First-principles data

With PET-MAD-S 1.6 (machine-learned potential), we obtain for Ba₂SrWS₆ (space group C2/m, monoclinic) (remark: without LO-TO splitting) a highest Γ-point phonon frequency of 436 cm^-1.
With MACE-MPA-0 (machine-learned potential), we obtain for Sn3As2Se6 (space group P-31m) (remark: without LO-TO splitting) a highest Γ-point phonon frequency of 187 cm^-1.
With MACE-MPA-0 (machine-learned potential), we obtain for La₃Zn₂N₃P₂ (space group I4/mmm, tetragonal) (remark: without LO-TO splitting) a highest Γ-point phonon frequency of 755 cm^-1.
Calculations on Zr₂Ti₂Cr₃N₇ (space group R3m, rhombohedral) with PET-OMat-S (machine-learned potential) (remark: without LO-TO splitting) yield a highest Γ-point phonon frequency of 578 cm^-1.
With hybrid DFT (HSE06), we obtain for Ag₂B (space group P6₃/mmc, hexagonal) (remark: without LO-TO splitting) a highest Γ-point phonon frequency of 433 cm^-1.
With PET-OMat-S (machine-learned potential), we obtain for RhNi₆Au (space group P4/mmm, tetragonal) (remark: without LO-TO splitting) a highest Γ-point phonon frequency of 257 cm^-1.
With MACE-MPA-0 (machine-learned potential), we obtain for RbIrSbO₆ (space group P312, trigonal) (remark: without LO-TO splitting) a highest Γ-point phonon frequency of 617 cm^-1.
Calculations on Zr₆C₂N (space group P3̄1m, trigonal) with DFT (PBEsol) (remark: without LO-TO splitting) yield a highest Γ-point phonon frequency of 583 cm^-1.
Calculations on C₁₀H₁₀Br₄ (space group P2₁/c, monoclinic) (at 4 GPa) with MACE-MPA-0+D3(BJ) (machine-learned potential) (remark: without LO-TO splitting) yield a highest Γ-point phonon frequency of 3187 cm^-1.
Calculations on PtNi₄In (space group P6̄m2, hexagonal) with SevenNet-l3i5 (machine-learned potential) (remark: without LO-TO splitting) yield a highest Γ-point phonon frequency of 240 cm^-1.
Calculations on YPd2Sn2 (space group P4/nmm) with PET-OMat-S (machine-learned potential) (remark: without LO-TO splitting) yield a highest Γ-point phonon frequency of 220 cm^-1.
Calculations on B₄P₂AsSb (space group P3m1, trigonal) with GFN1-xTB (tight binding) (remark: without LO-TO splitting) yield a highest Γ-point phonon frequency of 773 cm^-1.
With SevenNet-0 (machine-learned potential), we obtain for MgTaRh₂ (space group P4/mmm, tetragonal) (remark: doubtful: it relaxed to a cell whose proportions differ from the given one's by over 8%; without LO-TO splitting) a highest Γ-point phonon frequency of 212 cm^-1.
With DFT (r2SCAN), we obtain for Cu8InSn2 (space group C2/m) (remark: without LO-TO splitting) a highest Γ-point phonon frequency of 197 cm^-1.
With MACE-MPA-0 (machine-learned potential), we obtain for AgNi₃Cu₃Al (space group R3m, rhombohedral) (remark: without LO-TO splitting) a highest Γ-point phonon frequency of 323 cm^-1.
With DFT (PBEsol), we obtain for U3Os2NiAl3 (space group P-62m) (remark: without LO-TO splitting) a highest Γ-point phonon frequency of 362 cm^-1.